{"formula": "monoclinic Ba2BiO6Sb", "case": "W incorporated on the Sb sublattice, in the growth that favours it most", "xc": "r²SCAN with HSE06 band edges", "remark": "further charges may be stable", "charge-state +1 formation energy (E_F at the VB maximum) [eV]": -1.02, "charge-state 0 formation energy (E_F at the VB maximum) [eV]": 1.20, "charge-state -1 formation energy (E_F at the VB maximum) [eV]": 4.34, "charge-state -2 formation energy (E_F at the VB maximum) [eV]": 7.49, "charge-state -3 formation energy (E_F at the VB maximum) [eV]": 10.22}
{"formula": "theta-Al2O3", "sg": "C2/m, #12", "case": "C incorporated on the O sublattice, site 4i at 0.5 0 0.76, in the growth that favours it most", "xc": "r²SCAN with HSE06 band edges", "remark": "further charges may be stable", "charge-state +2 formation energy (E_F at the VB maximum) [eV]": 0.25}
{"formula": "silver copper aluminum sulfide AgCuAl2S4", "sg": "I-42m, #121", "case": "Mn incorporated on the Cu sublattice, in the growth that favours it most", "xc": "r²SCAN with HSE06 band edges", "charge-state +1 formation energy (E_F at the VB maximum) [eV]": -0.68}
{"formula": "bismuth vanadium oxide Bi4V2O11", "sg": "P-1, #2", "case": "Pb incorporated on the Bi sublattice, site 2i at 0.26 0.09 0.35, in the growth that favours it most", "xc": "r²SCAN with HSE06 band edges", "charge-state +1 formation energy (E_F at the VB maximum) [eV]": 0.48}
{"formula": "K3(CO3)F", "sg": "R-3c", "case": "F on O's site, in the growth that favours it most", "xc": "r²SCAN with HSE06 band edges", "charge-state +1 formation energy (E_F at the VB maximum) [eV]": -0.93}
{"formula": "vanadium oxide V2O5", "sg": "Cmcm, #63", "case": "Mo incorporated on the vanadium sublattice, in equilibrium with the phases into which the crystal would decompose", "xc": "r²SCAN+rVV10 with HSE06 band edges", "remark": "further charges may be stable", "charge-state +1 formation energy (E_F at the VB maximum) [eV]": -1.71, "charge-state 0 formation energy (E_F at the VB maximum) [eV]": 1.14, "charge-state -1 formation energy (E_F at the VB maximum) [eV]": 5.74}
{"formula": "RbZn2(HPO4)(PO4)", "sg": "P-1", "case": "H vacancy, in the growth that favours it most", "xc": "r²SCAN with HSE06 band edges", "charge-state +1 formation energy (E_F at the VB maximum) [eV]": 1.20, "charge-state 0 formation energy (E_F at the VB maximum) [eV]": 1.84, "charge-state -1 formation energy (E_F at the VB maximum) [eV]": 3.55}
{"formula": "ClOSc", "sg": "Pmmn, #59", "case": "Se incorporated on the Cl sublattice, in the growth that favours it most", "xc": "r²SCAN+rVV10 with HSE06 band edges", "remark": "further charges may be stable", "charge-state +2 formation energy (E_F at the VB maximum) [eV]": -1.30}
{"formula": "Ba6SnNb4O18", "sg": "R-3m", "case": "Al on Sn's site, in the growth that favours it most", "xc": "r²SCAN with HSE06 band edges", "charge-state -1 formation energy (E_F at the VB maximum) [eV]": 2.76}
{"formula": "barium silver antimonide BaAgSb", "sg": "P6_3/mmc, #194", "case": "Mn incorporated on the Ag sublattice, in the growth that favours it most", "xc": "r²SCAN+rVV10 with HSE06 band edges", "charge-state +1 formation energy (E_F at the VB maximum) [eV]": 0.56, "charge-state 0 formation energy (E_F at the VB maximum) [eV]": 0.76}
{"formula": "tetragonal BaMoO4", "case": "vanadium incorporated on the Mo sublattice, in the growth that favours it most", "xc": "r²SCAN with HSE06 band edges", "charge-state +2 formation energy (E_F at the VB maximum) [eV]": -0.93, "charge-state +1 formation energy (E_F at the VB maximum) [eV]": 0.09, "charge-state 0 formation energy (E_F at the VB maximum) [eV]": 1.63, "charge-state -1 formation energy (E_F at the VB maximum) [eV]": 3.58}
{"formula": "MgCd7O8", "sg": "P3m1", "case": "Pr on Cd's site, site 3d at 0.5 0.5 0.99, in the growth that favours it most", "xc": "r²SCAN with HSE06 band edges", "remark": "further charges may be stable; Its formation energy is below zero at every Fermi level, so either the crystal takes up this defect in bulk, or a competing phase that would limit it isn't listed", "charge-state 0 formation energy (E_F at the VB maximum) [eV]": -0.45}
{"formula": "Cl2Hg2O2Sr", "sg": "P2_1/c, #14", "case": "Hg antisite on the Sr site, in equilibrium with the phases into which the crystal would decompose", "xc": "r²SCAN with HSE06 band edges", "charge-state +1 formation energy (E_F at the VB maximum) [eV]": 0.41, "charge-state 0 formation energy (E_F at the VB maximum) [eV]": 1.02}
{"formula": "Ca2Hf7O16", "sg": "R-3", "case": "N on O's site, site 6c at 0 0 0.43, in the growth that favours it most", "xc": "r²SCAN with HSE06 band edges", "charge-state 0 formation energy (E_F at the VB maximum) [eV]": 2.74, "charge-state -1 formation energy (E_F at the VB maximum) [eV]": 4.21}